Task: estimate the HSE06 ΔSCF on r2SCAN+rVV10 geometries result for an F atom (bonded to C, and to Hf of the surface; one of 2 alike) of intact adsorbed octafluorocyclobutane on hydroxyl-covered monoclinic HfO2(-111) with OH densities of 2.3 nm⁻² (terminal) and 2.3 nm⁻² (bridging) (surface coverage 0.76 nm⁻²) (remark: not checked against measurements).
Answer: E_B(F 1s) − E_B(F 1s, F bonded to C in C4F8 gas) -0.64 eV

Task: estimate the HSE06 ΔSCF on r2SCAN+rVV10 geometries result for an F atom (bonded to Si of the surface) of reacted F2 (split into F (on Si) and FHO (with OH from the slab, with no bond to the surface)) on (101)-oriented α-cristobalite SiO2 with a single-silanol surface concentration of 4.9 × 10¹⁴ cm⁻² (surface coverage 0.61 nm⁻²) (remark: not checked against measurements; other products may be lower).
Answer: BE(F 1s) − BE(F 1s, F bonded to F in F2 gas) -4.34 eV

Q: What does HSE06 ΔSCF on r2SCAN+rVV10 geometries give for an F atom (bonded to S; one of 4 alike) of intact adsorbed SF4 on bare Si(100) slab with p(2×2) dimer buckling (surface coverage 0.85 nm⁻²) (remark: not checked against measurements; at best metastable, as a reacted form is lower)?
A: The ΔBE(F 1s) vs. F bonded to S at 1.66 Å in SF4(g) is -3.14 eV.

Q: What does PBEsol ΔSCF on r2SCAN+rVV10 geometries give for an F atom (bonded to C, and to Al of the surface) of intact adsorbed hexafluorobutadiene on bare alpha-Al2O3 (0001) (surface coverage 0.73 nm⁻²) (remark: not checked against measurements)?
A: The ΔBE(F 1s) vs. F bonded to C at 1.35 Å in C4F6(g) is -0.42 eV.

Q: What does PBEsol ΔSCF on r2SCAN+rVV10 geometries give for an F atom (bonded to 3 Ru of the surface) of the adsorbed product of the step MoF6 → MoF5* + F* on bare Ru(0001) (coverage 0.99 per nm²) (remark: not checked against measurements; the product may have lower forms)?
A: The F 1s binding energy shift relative to F bonded to Mo in gas-phase MoF6 (work function of the adsorbate-free surface added) is -4.59 eV.